Calculated properties

## lead(II) zirconate [No. 38], +1.5% strain along the [001] axis, no transverse cell relaxation
AK13 results
CBM effective mass: 0.48 m_e